Ge–Si bond cleavage in GeH(GeH<sub>3</sub>)(SiH<sub>3</sub>)-SiH<sub>3</sub> (a cluster model of SiGe) by F⁻ in aqueous solution, direct mechanism with no adduct intermediate, 3 additional explicit waters, etchant concentration 1 mol/L; ωB97M-V/C-PCM//B3LYP-D4 (remark: this method missed its lab check; the change with temperature is unreliable; ωB97M-V's barriers for Ge and SiGe are far above those from measured etch rates); lg(k/s⁻¹) per bond from Eyring theory at 80 °C and c(etchant) = 1 mol/L -15.1
aqueous cleavage of the Si-Si bond of Si(OSiH3)3-SiH3 (a cluster model of silicon under its native oxide) by water, associative mechanism, in pure water, 3 extra water molecules treated explicitly; r2SCAN-D4/SMD//B3LYP-D4 (remark: this method missed its lab check; the change with temperature is unreliable); log10(k<sub>Eyring</sub>/s⁻¹) per bond at 80 °C in pure water -5.3; log10(k<sub>Eyring</sub>/s⁻¹) per bond at 160 °C in pure water -3.6
breaking of the silicon-silicon bond in SiHF<sub>2</sub>-SiH<sub>3</sub> (a molecular model of silicon) by the HF<sub>2</sub>⁻ ion in water, 1 M etchant, 3 more waters treated explicitly, associative channel; ωB97M-V/C-PCM//B3LYP-D4 (remark: this method missed its lab check; the change with temperature is unreliable); lg(k/s⁻¹) per bond from Eyring theory at 80 °C and c(etchant) = 1 mol/L 1.7
splitting of the germanium model compound GeH(OH)<sub>2</sub>-GeH<sub>3</sub> at the Ge-Ge bond by the OH⁻ anion in water, 1 M etchant, 3 more waters treated explicitly, associative channel; ωB97M-V/C-PCM//B3LYP-D4 (remark: this method missed its lab check; the change with temperature is unreliable; ωB97M-V's barriers for Ge and SiGe are far above those from measured etch rates); lg(k/s⁻¹) per bond from Eyring theory at 80 °C and c(etchant) = 1 mol/L 2.3
Ge–Sn bond cleavage in GeH<sub>3</sub>-SnH<sub>3</sub> (a cluster model of GeSn) by HF<sub>2</sub>⁻ in aqueous solution, direct mechanism with no adduct intermediate, 3 additional explicit waters, etchant concentration 1 mol/L; LC-ωPBE-D3(BJ)/SMD//B3LYP-D4 (remark: this method missed its lab check; the change with temperature is unreliable); lg(k/s⁻¹) per bond from Eyring theory at 80 °C and c(etchant) = 1 mol/L -9.4
aqueous cleavage of the Si-Si bond of SiH(OSiH3)(SiH3)-SiH3 (a cluster model of silicon's native oxide) by F⁻, 1 M etchant, 3 more waters treated explicitly, associative channel; PBE0-D3(BJ)/SMD//B3LYP-D4 (remark: this method missed its lab check; the change with temperature is unreliable; B3LYP-D4 and ωB97M-V disagree, so the saddle may be misplaced); lg(k/s⁻¹) per bond from Eyring theory at 80 °C and c(etchant) = 1 mol/L 0.1
aqueous cleavage of the Ti-N bond of Ti(NH2)3-NHTi(NH2)3 (a cluster model of a nitrogen-rich nitride of Ti) by H2O2 (keeping its O-O bond), pathway with the entering group first bound to the metal, at 1 M etchant with 3 more explicit waters; r2SCAN-D4/SMD//B3LYP-D4 (remark: this method missed its lab check; the change with temperature is unreliable; another path, with a much lower barrier, may be taken instead; the metal has fewer neighbors than in many solids, so may react far more easily than its film; the metal may hold too few waters; ωB97M-V's barriers on metals are below measured ones; forms with a further bridge, which can be much lower, were left out); lg(k/s⁻¹) per bond from Eyring theory at 80 °C and c(etchant) = 1 mol/L 7.3
combined attack of HF and H3O⁺ in water that cleaves the Nb–N bond of the oxidized niobium nitride surface model NbO(OH)2-NHNbO(OH)2, pathway with the new ligand coordinating to the metal first, 3 additional explicit waters, preformed etchant complex at 1 mol/L; LC-ωPBE-D3(BJ)/SMD//B3LYP-D4 (remark: this method missed its lab check; the change with temperature is unreliable; the metal has fewer neighbors than in many solids, so may react far more easily than its film; the metal may hold too few waters; ωB97M-V's barriers on metals are below measured ones; forms with a further bridge, which can be much lower, were left out); log10 of the pseudo-first-order Eyring rate constant per bond in s⁻¹ at 80 °C and 1 mol/L preassociated etchant 6.2